Bi2AsS2 [C2/m], (010) face, d_slab = 4.0 Å by HISS → electron affinity 3.73 eV
GaAl5N5P [Cm], N-site C (CN) (site 2 of 5), substituted fraction x = 1/15 by r2SCAN+D4 (remark: doubtful) → computed widest gap near the Fermi level 0.894 eV
SeO2 [Pmc2_1], Se-site Au (AuSe) (site 2 of 2), substituted fraction x = 1/8 by r2SCAN+rVV10 → net spin moment of the cell 1 μB, largest spin moment on one atom 0.351 μB
Nb3Au [Pm-3n] by BEEF-vdW → density of states within about 0.4 eV of the Fermi level 1.186 states/eV per atom
Ni3Al2ZnGa [C2/m] by vdW-DF3-opt1 → density of states within about 0.4 eV of the Fermi level 0.478 states/eV per atom
NbNiPt [Pmmn] by DFT-PBEsol → density of states within about 0.4 eV of the Fermi level 0.683 states/eV per atom
Rb2LiIrH6 [P-3m1], (11-20) face, d_slab = 5.9 Å by DFT (LDA) → computed band gap 2.83 eV
Mg2Ge [P-62m], (10-10) surface, 6.2 Å film by r2SCAN+SOC → surface energy 0.94 J/m2
Pt5Cu [P4/mmm] by r2SCAN+SOC (remark: doubtful: it includes the strain energy of another functional's geometry) → formation energy -0.04 eV/atom
MgYAl4 [Immm] by DFT-PBEsol → formation energy -0.27 eV/atom
PdAl2 [Fm-3m], Al-site Ru (RuAl), substituted fraction x = 1/32 by DFT-HSE06 (remark: doubtful) → substitution energy 2.38 eV
TaMoIr2Co4 [Amm2], Mo-site Cr (CrMo), substituted fraction x = 1/4 by DFT-PBEsol → density of states within about 0.4 eV of the Fermi level 0.848 states/eV per atom, spin polarisation near the Fermi level -1.36 %, net spin moment of the cell 2.449 μB, largest spin moment on one atom 0.323 μB
PbSe2 [I4/mcm], V substituting for Pb, 25% V by PBEsol+DMFT → largest lasting moment of a d shell in the paramagnet 2.965 μB, largest instantaneous moment of a d shell 3.168 μB
KHfO3 [C2/m] by DFT-HSE06 → volume 14.3 Å³/atom
Gd4Sb3 [I-43d], Sb-site Sn (SnSb), substituted fraction x = 1/12 by DFT-r2SCAN → density of states within about 0.4 eV of the Fermi level 0.381 states/eV per atom, spin polarisation near the Fermi level 79.93 %, net spin moment of the cell 123 μB, largest spin moment on one atom 7.468 μB
TaMoN [R3m] by MACE-MPA-0 (machine-learned potential) → formation energy -0.54 eV/atom